Computed values

ωB97M-V//ωB97X-D3(BJ) gives the gas-phase DEA pathway from Ta(NH2)3 to the fragment anion NH2⁻ and its neutral counterpart Ta(NH2)2 (remark: not checked against measurements) a thermochemical threshold energy at 0 K of 3.60 eV.